Computed values

C9H11AlO2S (P-1)
functional: r2SCAN+rVV10
energy above hull: 262 meV/atom
cohesive energy: 4.78 eV/atom
density: 1.41 g/cm³

Sr2LiIO6 (Fm-3m)
functional: r²SCAN
energy above hull: 0.0 meV/atom
cohesive energy: 4.37 eV/atom
density: 5.45 g/cm³
formation energy with spin-orbit coupling: -2.015 eV/atom